Calculated properties

Calculations on TS2 for the aqueous H2O2 oxidation of the In-P bond in the In(OH)2(H2O)-PH2 cluster model of InP (no further explicit waters, etchant at 1 mol/L, multistep oxidation; at this point: In-O forms and H transfer) with ωB97M-V/SMD//B3LYP-D4 yield an In-P WBO (bond to leaving group) of 0.55, an IAO charge on the central In atom of 1.50 e, a partial charge on the leaving phosphorus from intrinsic atomic orbital analysis of 0.23 e and a Wiberg bond index (WBI) for the incipient In–O bond of 0.22.